First-principles data

[ωB97M-V//ωB97X-D3(BJ)] gaseous CoCp(CO)(py), name: carbonyl(cyclopentadienyl)(pyridine)cobalt (remark: spin-contaminated): C 2p share of the extra electron's orbital in the relaxed anion = 69 %, N 2p share of the extra electron's orbital in the relaxed anion = 22 %, Co 3d share of the extra electron's orbital in the relaxed anion = 4 %, share of the extra electron's orbital in the relaxed anion that lies outside the free atoms' occupied shells = 4 %, root-mean-square radius of the extra electron's orbital in the relaxed anion = 2.1 Å